| crystal | symmetry | system | theory | remark | result |
|---|---|---|---|---|---|
| HfZr | P-6m2 | - | MACE-MPA-0 (machine-learned potential) | - | ΔEf 0.00 eV atom⁻¹ |
| orthorhombic Ni2Ge(010) slab | - | thickness t = 5.8 Å | r2SCAN | doubtful: it includes the strain energy of another functional's geometry | specific surface energy 1.79 J/m^2 |
| In2Ga2SSe3 | P3m1 | P substituting for S, 1 in 4 | PBE+D3(BJ) | doubtful | net magnetic moment of the simulation cell (spin only) 0.223 μ_B; maximum local spin moment 0.039 μ_B |
| BN | Fmm2 | sheet, 4 layers | rev-vdW-DF2 | - | VBM depth below vacuum 5.86 eV |